Calculated properties

| formula | case | method | remark | result |
|---|---|---|---|---|
| an O vacancy in amorphous InGaZnO4 (cooled at 270 K/ps) | 168-atom sample no. 1 | r2SCAN meta-GGA | a learned potential made the glass; not checked against measurements; the RPA puts such levels lower in energy; corrected for the glass's own relaxation | transition level below conduction band (+2/0, between each charge's most stable site) -0.35 eV |
| α-cristobalite SiO₂(101) with single silanols (one OH per surface Si) at 4.9 per nm² | reaction O-WCl4* + AlHMe2 → O-WHCl3* + AlMe2Cl (ligand swap with a co-reactant; following O-H* + WCl5 → O-WCl4* + HCl; the grafted W is bonded to one O and one OH of the surface), A = 1.63 nm² per surface cell | transition-state theory on rev-vdW-DF2//r²SCAN+rVV10 | not checked against measurements; the products lie above the transition state | log10 of the rate constant of crossing the barrier in s⁻¹ (from the adsorbed state, 100 °C) 9.6; log10 of the rate constant of crossing the barrier in s⁻¹ (from the adsorbed state, 200 °C) 10.1; log10 of the rate constant of crossing the barrier in s⁻¹ (from the adsorbed state, 300 °C) 10.5; log10 of the rate constant of crossing the barrier in s⁻¹ (from the adsorbed state, 400 °C) 10.7 |